Measurements on unstrained MnGeO3 (orthopyroxene (enstatite type), Pbca) find an ordered moment of 4.04 μB (for Mn, 4.2 K, second Mn sublattice, neutron diffraction). RPBE predicts that manganese metagermanate (R3c) (-3.6% equibiaxial strain in (0001), other strain components zero) has a largest spin moment on one atom of 4.390 μB.
DFT-PBEsol gives sodium ferrite (C2/m) (uniaxial strain ∥ [001]: -2%) a longest distance from Na to its first shell of neighbours of 2.348 Å and a mean transverse strain of 0.364 %.
rigid-ion Morse (force field) gives ordered Ge0.5Si0.5O2 (I-4) (under uniaxial strain of +2% in the [001] direction, other dimensions fixed) (remark: doubtful) a uniaxial stress, positive in tension of 3.022 GPa.
DFT-PBEsol gives an ultrathin sheet of PbSnI4 an ionization potential of 6.12 eV.
DFT-PBEsol gives WMo2N3 (C2/m) (+1% biaxial strain in the (001) plane) a density of states within about 0.4 eV of the Fermi level of 0.456 states/eV per atom, an energy relative to the unstrained cell of 4.151 meV/atom and a mean in-plane stress, positive in tension of 6.935 GPa.
DFT (LDA) gives ordered Mg0.5Zn0.5O (P-6m2) (ε_biax = -1% in the (10-10) plane) a volume of 10.7 Å³ per atom.
DFT-PBEsol predicts that InAlO3 (R3c) (ε_biax = -0.5% in the (11-20) plane) has a lattice constant c of 13.27 Å, a density of 6.213 g/cm³, a mean distance to the nearest neighbour of 1.931 Å, a shortest distance from O to its first shell of neighbours of 1.887 Å, a longest distance from O to its first shell of neighbours of 2.292 Å and a strain normal to the (11-20) plane of 0.327 %.
DFT (LDA) predicts that ordered PdGe0.5Si0.5 (P2_1) has a density of states within about 0.2 eV of the Fermi level of 0.289 states/eV per atom.
DFT-PBEsol gives Be2Si (Fm-3m) (ε_biax = -1% in the (001) plane) a density of 2.127 g/cm³, a mean distance to the nearest neighbour of 2.270 Å, a shortest distance from Si to its first shell of neighbours of 2.270 Å, a longest distance from Si to its first shell of neighbours of 2.270 Å and a strain normal to the (001) plane of 1.136 %.
DFT-PBEsol predicts that MgZnAsF (P3m1) (at 4 GPa) has a lattice constant a of 4.414 Å, a lattice constant c of 4.462 Å, a density of 4.050 g/cm³, a mean distance to the nearest neighbour of 2.156 Å, a shortest distance from F to its first shell of neighbours of 2.084 Å and a longest distance from F to its first shell of neighbours of 2.084 Å.
DFT-PBEsol predicts that HfCoPtSi2 (Cmme) has a volume of 14.2 Å³ per atom.
DFT-PBEsol gives BaSr2TiMoO8 (R3m) (remark: doubtful) a hole mass (harmonic mean over directions) of 1.535 m_e.